{"formula": "CHNH* dissociation to CNH* + H* over the Ru/Si-terminated CsCl-type RuSi(110) slab", "xc": "rev-vdW-DF2", "stretched C-H bond length in the TS geometry (bond breaking) [Å]": 1.57, "imaginary frequency of the transition state (magnitude, rigid slab) [cm^-1]": 680, "total net Bader charge of the adsorbed species in the TS geometry [e]": -1.06, "ΔE_ZPE‡ for the forward reaction [eV]": -0.14}
{"formula": "distorted-rutile NbO2", "sg": "No. 88", "case": "Br_O defect, 16f position, CN = 3 (Nb), average neighbour distance 2.04 Å", "xc": "DD-RSH-CAM", "remark": "a lower state may be missing; this method missed its lab check", "(0/1+) defect level above the top of the valence band [eV]": 1.04, "(0/1+) defect level below the bottom of the conduction band [eV]": 0.48}
{"formula": "amorphous InGaZnO4 of low density (4.75 g/cm³)", "case": "O atom (bonded to 1 In and 2 Zn at 1.80 to 2.12 Å), defect-free, quenched sample 7", "xc": "r2SCAN with semicore states", "remark": "such values missed their lab check; a learned potential made the glass; the sign means little, as η is near 1", "¹⁷O quadrupolar coupling constant C_Q [MHz]": 5.01}
{"formula": "bare Mo(110)", "case": "Pt atom (bonded to 3 C, and to 3 Mo of the surface) of intact adsorbed Pt(MeCp)Me3, coverage 0.89 per nm²", "xc": "r2SCAN on r2SCAN+rVV10 geometries", "remark": "partly dissociated, with a bond stretched by over 18%", "Bader effective charge of platinum in the ground state [e]": -0.16, "Bader charge of Pt with the core hole (hole charge included) [e]": -0.10, "number of electrons gained by the adsorbate on core-hole formation from Bader analysis, which overestimates the charge transfer": 0.83}
{"formula": "amorphous oxide of In and Ga in the atomic ratio 1:1", "case": "O atom (bonded to 1 In and 2 Ga; 2.90 Å from the defect) at an O vacancy (charge 0; the missing O was bonded to 1 In and 2 Ga; nearest metals Ga at 1.5 Å, Ga at 1.6 Å, In at 2.3 Å, In at 3.5 Å and Ga at 3.6 Å)", "xc": "r²SCAN", "remark": "not checked against measurements; a learned potential made the glass; includes a lasting rearrangement of the glass; with the core hole its sign may differ", "initial-state O 1s core-level binding energy shift relative to the O average in the defect-free film [eV]": -0.44, "initial-state ΔBE(O 1s) vs. the same atom without the defect [eV]": -0.23}
{"formula": "gaseous AlMe3(OH2)", "case": "name: aquatrimethylaluminium", "xc": "binary-encounter-Bethe (BEB) theory on Hartree-Fock orbitals with an ωB97M-V threshold", "remark": "not checked against measurements", "k_ion (Maxwellian electrons, k_BT = 2 eV) [m³/s]": 4.2e-16, "k_ion (Maxwellian electrons, k_BT = 3 eV) [m³/s]": 3.3e-15, "k_ion (Maxwellian electrons, k_BT = 5 eV) [m³/s]": 2.1e-14, "k_ion (Maxwellian electrons, k_BT = 10 eV) [m³/s]": 1.1e-13}
{"formula": "β-Si3N4(0001) with 6.0 F and 6.0 NH per nm²", "case": "etch step (*N)2(*NH)SiF + CH3F(g) → (*N)2SiF2 + *NH(CH3) (CH3F breaking the Si-N back bond (to *NH)), 1.50 nm² cell", "xc": "r2SCAN+rVV10", "remark": "one edge is a state of the slab's back", "highest occupied level of the slab relative to the vacuum level before reaction [eV]": -6.26, "vacuum-aligned LUMO level of the starting slab [eV]": -1.67}
{"formula": "electron-induced ion-pair dissociation of gaseous IrF(CO)3 into CO⁺ and IrF(CO)2⁻", "xc": "ωB97M-V//ωB97X-D3(BJ)", "remark": "not checked against measurements", "reaction threshold energy from thermochemistry at 0 K [eV]": 13.83}
{"formula": "methylated amorphous SiO2 (a model of SiOCH), with 2.8 Si-CH3 and 1.4 OH per nm²", "case": "reaction O-[C3H9Si]* + AlEt3 → O-AlEt2* + [C3H9Si]Et (AlEt3 = triethylaluminium) at a full inhibitor layer of (dimethylamino)trimethylsilane (bound by SiMe3(NMe2) + H* → SiC3H9* + C2H7N; 0.7 per nm²), 1.45 nm² cell, gas at 10 Pa", "xc": "transition-state theory on rev-vdW-DF2//r2SCAN+rVV10", "remark": "not checked against measurements; one patch of a glass that a learned potential made; the slab may have a lower form; with estimated vibrations", "decadic logarithm of the rate coefficient in s⁻¹ for reaction out of the adsorbed state at 250 °C": -4.9}
{"formula": "gas-phase reaction Ti(CH2Ph)Cl3 → TiCl3 + CH2Ph", "xc": "PBE0-D3(BJ)", "bond dissociation energy at 298 K (as an enthalpy) [kJ mol⁻¹]": 170.7, "entropy of reaction at 298 K and 1 bar [J/(mol K)]": 176}
{"formula": "gas-phase dissociative electron attachment e⁻ + OSiMe3 → Si(O)Me2 + CH3⁻", "case": "parent molecule: trimethylsiloxyl radical", "xc": "PBE0-D3(BJ)//ωB97X-D3(BJ)", "remark": "not checked against measurements", "reaction threshold energy from thermochemistry at 0 K [eV]": 1.27}
{"formula": "wurtzite ZnO", "sg": "P63mc", "case": "Cu on Zn's site, charge 0, spin 1/2, about Cs symmetry, nucleus: Cu with 4 O at 1.89 to 2.01 Å, part of the defect and with the most spin", "xc": "r2SCAN on HSE06 geometries", "remark": "not checked against measurements; its structure isn't quite that of the measured centre", "⁶³Cu NQCC (eQV_zz/h) [MHz]": -142}
{"formula": "gas-phase dissociative electron attachment e⁻ + MoF5(NHtBu) → MoF5 + NHtBu⁻", "xc": "PBE0-D3(BJ)//ωB97X-D3(BJ)", "remark": "not checked against measurements", "reaction threshold energy from thermochemistry at 0 K [eV]": 1.49}
{"formula": "addition reaction MoOCl3 + SiH4 → MoH(SiH3O)Cl3 in the gas phase", "xc": "CCSD(T)//ωB97X-D3(BJ)", "remark": "not checked against measurements; its basis overbinds saddles with such heavy atoms, so the barrier is probably too low", "doublet TS enthalpy relative to isolated reactants (T = 298 K) [kJ mol⁻¹]": 74.6}
{"formula": "single gas-phase pair of neutral Si and Pb atoms", "case": "ΔE = E_pair − ΣE_atom, lowest electronic state identified", "xc": "scalar-relativistic MP2", "remark": "not checked against measurements; lacks spin-orbit coupling, which matters here", "interatomic potential at 1.6 Å [eV]": 9.226, "interatomic potential at 1.8 Å [eV]": 2.317, "interatomic potential at 2 Å [eV]": -0.649, "interatomic potential at 2.2 Å [eV]": -1.911}
{"formula": "gas-phase reaction W(tBu)Cl5 → WCl5 + tBu", "xc": "ωB97M-V//PBE0-D3(BJ)", "remark": "unsure, as CCSD(T) disagrees; spin-orbit coupling is treated only roughly", "bond dissociation energy at 298 K (as an enthalpy) [kJ mol⁻¹]": 43.5, "Gibbs energy change on reaction at 298 K and 1 bar [kJ mol⁻¹]": -19, "Gibbs energy change on reaction at 500 K and 1 bar [kJ mol⁻¹]": -60, "Gibbs energy change on reaction at 700 K and 1 bar [kJ mol⁻¹]": -100}